First-principles data

1. bare, unpassivated (0001) surface of the α polymorph of Al2O3, Nb atom (in Cl4Nb; bonded to 4 Cl, and to 3 O of the surface) of reacted NbCl5 (split into Cl4Nb (on Al and O) and Cl (on Al)), coverage 0.73 × 10¹⁴ cm⁻²: HSE06 ΔSCF on r2SCAN+rVV10 geometries (remark: not checked against measurements; other products may be lower; less sure, as electrons probably drifted into a level that the hole pulls down; less sure for a transition metal in a compound) Nb 3d5/2 binding energy shift relative to Nb bonded to 5 Cl in gas-phase NbCl5 -1.77 eV